{"compound": "Ba4SbI5", "space_group": "C2/m", "method": "HSE06", "energy of formation [eV per atom]": -1.92}
{"compound": "Ti3Nb3Ir2", "space_group": "Pmm2, orthorhombic", "method": "SevenNet-0 (machine-learned potential)", "energy of formation [eV per atom]": -0.52}
{"compound": "NiPt2Zn", "space_group": "P4/mmm, tetragonal", "system": "with the lattice vectors of NiCu2Zn", "method": "LDA", "density of states within about 0.2 eV of the Fermi level [states/eV per atom]": 0.933, "largest spin moment on one atom [μB]": 0.000}
{"compound": "Mg3BN3", "space_group": "P4/mmm", "system": "at 15 GPa", "method": "PET-OMAD-S (machine-learned potential)", "remark": "without LO-TO splitting", "top optical phonon [cm⁻¹]": 1817}
{"compound": "La2AsTe", "space_group": "R-3m, rhombohedral", "method": "r2SCAN+SOC", "volume [Å³ per atom]": 31.9}
{"compound": "Ba3SrO4", "space_group": "Cmmm", "method": "r2SCAN", "calculated band gap [eV]": 2.44}
{"compound": "Ta2NbVS8", "space_group": "Pmm2, orthorhombic", "method": "HSE03", "net moment [μB per atom]": 0.14}
{"compound": "CaBi2S2O2", "space_group": "Cm, monoclinic", "method": "r2SCAN+D4", "mean electron mass [electron masses]": 0.58}
{"compound": "Na2ZnSnSeS3", "space_group": "Cm", "method": "r2SCAN", "energy of formation [eV per atom]": -0.94}
{"compound": "AuB", "space_group": "P4/nmm, tetragonal", "system": "with the lattice vectors of IrB", "method": "HSE06", "remark": "doubtful", "mean Fermi velocity [10⁵ m/s]": 7.676}
{"compound": "ordered Si0.5Sn0.25Ge0.25", "space_group": "Cc, monoclinic", "system": "ε_[001] = +2%, uniaxial", "method": "HSE06", "remark": "without LO-TO splitting", "top optical phonon [cm⁻¹]": 478}
{"compound": "Rb2PdF3Br", "space_group": "Amm2, orthorhombic", "method": "HSE06", "lattice constant a [Å]": 3.911, "lattice constant b [Å]": 10.33, "lattice constant c [Å]": 8.245, "density [g/cm³]": 4.128, "mean distance to the nearest neighbour [Å]": 2.296, "mean distance from F to its nearest neighbour [Å]": 1.981}